formula, case, theory, remark, initial-state contribution to the O 1s binding energy shift from the average over O atoms in the defect-free film [eV], initial-state O 1s core-level binding energy shift relative to the same atom in the defect-free structure [eV]
InGaZnO4 in the amorphous phase, "O atom (bonded to 1 In, 1 Ga and 2 Zn; to 1 In, 1 Ga and 1 Zn without the defect; 3.06 Å from the defect) at interstitial H (charge -1; as a hydroxyl; nearest metals Zn at 2.4 Å, Ga at 2.5 Å, Ga at 2.7 Å, Zn at 2.9 Å and Zn at 2.9 Å)", DFT (r2SCAN), "not checked against measurements; a learned potential made the glass; it may ionize in a larger cell; metals trap two of the electrons, and in HSE06 such forms are almost never as stable as charge +1; without the cell's charged background, about 0.2 eV higher per unit of positive charge; with the core hole its sign may differ", 0.49, 0.22